When Zr2IrCo3 (R-3m) is calculated with PET-OMat-S (machine-learned potential) (remark: without LO-TO splitting), the highest zone-center phonon is 291 cm⁻¹.
We ran PET-OMAD-S (machine-learned potential) on matlockite-type CaFCl (-1.2% biaxial strain parallel to (001)) (remark: without LO-TO splitting) and found that its highest zone-center phonon is 343 cm⁻¹.
We ran LDA on CsLiZnTe2 (I-4m2) (remark: without LO-TO splitting) and found that its highest zone-center phonon is 364 cm⁻¹.
We ran MACE-MPA-0 (machine-learned potential) on Ti3V3Ir2 (R32) (remark: without LO-TO splitting) and found that its highest zone-center phonon is 245 cm⁻¹.
We ran MACE-MPA-0 (machine-learned potential) on Sn2P3O10 (Cm) (remark: doubtful: it relaxed to a cell whose proportions differ from the given one's by over 8%; without LO-TO splitting) and found that its highest zone-center phonon is 1114 cm⁻¹.
When TaPt2Al5 (I4/mmm) is calculated with MACE-MPA-0 (machine-learned potential) (remark: without LO-TO splitting), the highest zone-center phonon is 324 cm⁻¹.
We ran MACE-MPA-0 (machine-learned potential) on HfCr2C2 (R-3m) (remark: without LO-TO splitting) and found that its highest zone-center phonon is 532 cm⁻¹.
When TiMnFePt (F-43m) is calculated with r²SCAN (remark: doubtful; without LO-TO splitting), the highest zone-center phonon is 247 cm⁻¹.
We ran PET-MAD-S 1.6 (machine-learned potential) on Cs2SnCl5Br (I4mm) (remark: without LO-TO splitting) and found that its highest zone-center phonon is 292 cm⁻¹.
We ran SevenNet-l3i5 (machine-learned potential) on HfZr2PdNi3Sb4 (Pm) (remark: without LO-TO splitting) and found that its highest zone-center phonon is 222 cm⁻¹.
When Rb3CrO4 (I-42m) is calculated with CHGNet 0.3.0 (machine-learned potential) (remark: without LO-TO splitting), the highest zone-center phonon is 823 cm⁻¹.
When Ti2Co3Cu2 (R3m) is calculated with EAM (force field) (remark: without LO-TO splitting), the highest zone-center phonon is 308 cm⁻¹.
When Ru7Ni3 (C2/m) is calculated with SevenNet-l3i5 (machine-learned potential) (remark: without LO-TO splitting), the highest zone-center phonon is 231 cm⁻¹.
We ran HSE06+D3 on β-krypton(II) fluoride (under an applied pressure of 8 GPa) (remark: without LO-TO splitting) and found that its highest zone-center phonon is 591 cm⁻¹.
When Ta4RuAu (P4/mmm) is calculated with PET-OMat-S (machine-learned potential) (remark: doubtful: it relaxed to a cell whose proportions differ from the given one's by over 8%; without LO-TO splitting), the highest zone-center phonon is 182 cm⁻¹.
We ran PET-OMat-S (machine-learned potential) on FeCoZn (P3m1) (remark: without LO-TO splitting) and found that its highest zone-center phonon is 273 cm⁻¹.
When RuCu2Al4 (Cmmm) is calculated with MACE-MPA-0 (machine-learned potential) (remark: without LO-TO splitting), the highest zone-center phonon is 355 cm⁻¹.
We ran SevenNet-l3i5 (machine-learned potential) on HfV2CrC4 (R3m) (remark: without LO-TO splitting) and found that its highest zone-center phonon is 706 cm⁻¹.
When C14N2H6SeS (P1) (at 3 GPa) is calculated with r2SCAN+D3(BJ) (remark: without LO-TO splitting), the highest zone-center phonon is 3258 cm⁻¹.
We ran PET-OMat-S+D3(BJ) (machine-learned potential) on AgNaIn2Te4 (I-42m) (remark: without LO-TO splitting) and found that its highest zone-center phonon is 199 cm⁻¹.
We ran SevenNet-0 (machine-learned potential) on TiTaCr4 (F-43m) (remark: without LO-TO splitting) and found that its highest zone-center phonon is 349 cm⁻¹.
When YInCO (P6_3mc) is calculated with SevenNet-l3i5 (machine-learned potential) (remark: without LO-TO splitting), the highest zone-center phonon is 455 cm⁻¹.
We ran PET-OMat-S+D3(BJ) (machine-learned potential) on LaGdH2I4 (C2/m) (remark: without LO-TO splitting) and found that its highest zone-center phonon is 941 cm⁻¹.
When tungstic oxide (WO3) (P6/mmm) is calculated with HSE (remark: without LO-TO splitting), the highest zone-center phonon is 909 cm⁻¹.
When Mg2Pt4B (Cmmm) is calculated with GGA-PBEsol (remark: without LO-TO splitting), the highest zone-center phonon is 575 cm⁻¹.
When MnGaAl3 (Imma) is calculated with PET-OMat-S (machine-learned potential) (remark: without LO-TO splitting), the highest zone-center phonon is 523 cm⁻¹.
When SrRhH6 (R-3m) is calculated with SevenNet-0 (machine-learned potential) (remark: without LO-TO splitting), the highest zone-center phonon is 1830 cm⁻¹.
When Ni5GeAs (P4/mmm) is calculated with PET-OMat-S (machine-learned potential) (remark: without LO-TO splitting), the highest zone-center phonon is 299 cm⁻¹.
When C8H6Se2 (P2_1/c) (under an applied pressure of 1.5 GPa) is calculated with PET-OMat-S+D3(BJ) (machine-learned potential) (remark: without LO-TO splitting), the highest zone-center phonon is 3180 cm⁻¹.
When Ti2HfC (P6_3/mmc) is calculated with GGA-PBEsol (remark: without LO-TO splitting), the highest zone-center phonon is 629 cm⁻¹.
When Hg2Zn5S4Se3 (R3m) is calculated with Stillinger-Weber (force field) (remark: without LO-TO splitting), the highest zone-center phonon is 451 cm⁻¹.
We ran GGA-PBEsol on Ba2IrZnSe6 (Fm-3m) (remark: without LO-TO splitting) and found that its highest zone-center phonon is 244 cm⁻¹.